Computed values

crystal	space group	functional	remark	result
R-3m AgInO2(01-12) on Fm-3m CsH(100)	-	r²SCAN+rVV10	-	work of separation 0.837 J/m²; shortest distance across 1.88 Å; interface dipole 2.61 eV
BaZr on amorphous Al2O3	-	r2SCAN	a learned potential made the glass	work function of the parted electrode 2.29 eV; unrelaxed work of separation 2.34 J/m²
2D heterostructure arsenene/SnSb2Te4	-	r²SCAN+rVV10	-	binding energy 13.5 meV/Å²; spacing 3.61 Å; interface dipole 0.0368 eV
Pt (110) (Fm-3m) deposited on Sr2PdO3 (001) (Immm)	-	r²SCAN+rVV10 with HSE06 band edges	this method failed a lab check: a barrier's change between two metals on one substrate	electron barrier 0.502 eV; hole barrier 1.53 eV
tetragonal AlPt4Pd3	I4/mmm, No. 139	r2SCAN	the magnetic order is undecided	net moment 0.07 μB/atom
β-Ga2O3/β-(InxGa1−x)2O3 (x = 0.125) heterojunction, pseudomorphic on β-Al0.5Ga1.5O3(010)	-	a dielectric-dependent hybrid+SOC	this method failed a lab check: barrier for holes	hole barrier from the first layer into the second -0.00604 eV
Pd (111) in contact with LaScO3 (100)	-	r²SCAN+rVV10 with HSE06 band edges	-	electron barrier 3.11 eV
film of NiSi2 (110) (Fm-3m) on HfRu (110) (Pm-3m)	-	r²SCAN+rVV10	-	work of separation 3.66 J/m²; shortest distance across 2.52 Å; contact potential 0.156 eV
film of SrTiO3 (100) (Pm-3m) on Ca2ZnN2 (001) (I4/mmm)	-	r²SCAN+rVV10	-	work of separation 1.43 J/m²; shortest distance across 2.02 Å; interface dipole 2.87 eV
film of Cr5B3 (112) (I4/mcm) on LiGa (111) (Fd-3m)	-	r²SCAN+rVV10	-	work of separation 2.74 J/m²; shortest distance across 2.21 Å; contact potential 0.796 eV
film of ZrOS (110) (P213) on CsHgF3 (110) (Pm-3m)	-	r²SCAN+rVV10	-	work of separation 1.46 J/m²; shortest distance across 2.01 Å; interface dipole 0.604 eV
BaO (100) (Fm-3m) grown on Nd2O3 (0001) (P-3m1)	-	r²SCAN+rVV10 with HSE06 band edges	4f levels left out	valence offset (film less substrate) 0.971 eV; conduction offset (film less substrate) -1.07 eV